{"formula": "Pt2S3", "sg": "R-3m", "xc": "r2SCAN+D4", "bulk modulus [GPa]": 56}
{"formula": "ScPtP", "sg": "P-6m2", "xc": "DFT (r2SCAN)", "bulk modulus [GPa]": 145}
{"formula": "MgAu2F8", "sg": "P2_1/c, monoclinic", "xc": "DFT (r2SCAN)", "bulk modulus [GPa]": 24}
{"formula": "TmPdSn", "sg": "Pnma, orthorhombic", "xc": "DFT (r2SCAN)", "bulk modulus [GPa]": 106}
{"formula": "ScTi2VC3N", "sg": "Amm2", "xc": "DFT (r2SCAN)", "bulk modulus [GPa]": 257}
{"formula": "CdC4HO4N3·2H2O", "sg": "P2_1/c, monoclinic", "xc": "r2SCAN+rVV10", "bulk modulus [GPa]": 32}
{"formula": "monoclinic KGdW2O8", "xc": "DFT (r2SCAN)", "bulk modulus [GPa]": 100}
{"formula": "Mg3Pt", "sg": "P6_3cm, hexagonal", "xc": "DFT (r2SCAN)", "bulk modulus [GPa]": 76}
{"formula": "ScWO4", "sg": "P-1, triclinic", "xc": "r2SCAN+U", "bulk modulus [GPa]": 189}
{"formula": "Co2Sn13", "sg": "P-1, triclinic", "xc": "r2SCAN+rVV10", "bulk modulus [GPa]": 58}
{"formula": "L12 FePt3", "sg": "Pm-3m, cubic", "xc": "DFT (r2SCAN)", "bulk modulus [GPa]": 250}
{"formula": "Dy2InTe", "sg": "Cmcm, orthorhombic", "xc": "r2SCAN+rVV10", "bulk modulus [GPa]": 68}
{"formula": "ZnAlAsSe", "sg": "Pmn2_1, orthorhombic", "xc": "DFT (r2SCAN)", "bulk modulus [GPa]": 69}
{"formula": "Ni3Fe4(PO4)6", "sg": "P-1, triclinic", "xc": "r2SCAN+U", "bulk modulus [GPa]": 119}
{"formula": "Zr2AlGe", "sg": "Amm2, orthorhombic", "xc": "DFT (r2SCAN)", "bulk modulus [GPa]": 125}
{"formula": "Li2AuSb", "sg": "F-43m, cubic", "xc": "r2SCAN+rVV10", "bulk modulus [GPa]": 64}
{"formula": "Cu3SbSe4", "sg": "P-43m, cubic", "xc": "DFT (r2SCAN)", "bulk modulus [GPa]": 66}
{"formula": "SrMo(PO4)2", "sg": "C2/m", "xc": "r2SCAN+U", "bulk modulus [GPa]": 72}
{"formula": "Nd8MnCr7O24", "sg": "P-1, triclinic", "xc": "r2SCAN+U", "bulk modulus [GPa]": 190}
{"formula": "MnSn2O6", "sg": "P4_2/mnm, tetragonal", "xc": "DFT (r2SCAN)", "bulk modulus [GPa]": 219}
{"formula": "Pt2Bi3", "sg": "P6_3/mmc, hexagonal", "xc": "DFT (r2SCAN)", "bulk modulus [GPa]": 103}
{"formula": "Ce2NiRh3", "sg": "R-3m", "xc": "r2SCAN+rVV10", "bulk modulus [GPa]": 166}
{"formula": "CaY3", "sg": "P-6m2, hexagonal", "xc": "r2SCAN+rVV10", "bulk modulus [GPa]": 34}
{"formula": "ThRh2In", "sg": "P6_3/mmc, hexagonal", "xc": "DFT (r2SCAN)", "bulk modulus [GPa]": 139}